First-principles data

Ag1 Au1 O4 Sr2 in C2/m, No. 12, CB electrons by r²SCAN with spin–orbit coupling => absolute Seebeck coefficient S(T = 600 K) at doping level N = 1e+18 cm⁻³ -719 μV/K, absolute Seebeck coefficient S(T = 600 K) at doping level N = 1e+19 cm⁻³ -520 μV/K, absolute Seebeck coefficient S(T = 600 K) at doping level N = 1e+20 cm⁻³ -323 μV/K, absolute Seebeck coefficient S(T = 600 K) at doping level N = 1e+21 cm⁻³ -139 μV/K
DyAl3(BO3)4 in R32, holes by HSE06 (remark: The holes are so heavy that they may hop rather than move in bands, which the calculation assumes) => absolute Seebeck coefficient S(T = 600 K) at doping level N = 1e+18 cm⁻³ 918 μV/K, absolute Seebeck coefficient S(T = 600 K) at doping level N = 1e+19 cm⁻³ 720 μV/K, absolute Seebeck coefficient S(T = 600 K) at doping level N = 1e+20 cm⁻³ 522 μV/K, absolute Seebeck coefficient S(T = 600 K) at doping level N = 1e+21 cm⁻³ 326 μV/K
Li5TaO5 in C2/c, electrons by HSE06 with spin–orbit coupling => absolute Seebeck coefficient S(T = 600 K) at doping level N = 1e+18 cm⁻³ -548 μV/K, absolute Seebeck coefficient S(T = 600 K) at doping level N = 1e+19 cm⁻³ -351 μV/K, absolute Seebeck coefficient S(T = 600 K) at doping level N = 1e+20 cm⁻³ -167 μV/K, absolute Seebeck coefficient S(T = 600 K) at doping level N = 1e+21 cm⁻³ -46 μV/K
Tl2P2S6 in Immm, holes by HSE06 with spin–orbit coupling => absolute Seebeck coefficient S(T = 600 K) at doping level N = 1e+18 cm⁻³ 752 μV/K, absolute Seebeck coefficient S(T = 600 K) at doping level N = 1e+19 cm⁻³ 554 μV/K, absolute Seebeck coefficient S(T = 600 K) at doping level N = 1e+20 cm⁻³ 355 μV/K, absolute Seebeck coefficient S(T = 600 K) at doping level N = 1e+21 cm⁻³ 154 μV/K